First-principles data

Formula	Case	Functional	Remark	Equilibrium trap charge state with EF at Ev of a-ZrO2 [e]	Stable charge state at the CBM of amorphous ZrO2 [e]
hydrogen interstitial near the heterointerface of an amorphous ZrO2 film on amorphous Al2O3	on the a-Al2O3 side, 0.3 Å from interface 2, bonds: 1 O at charge +1, 2 Zr at charge -1	HISS	one site in one model; shallow levels aren't counted	1	-1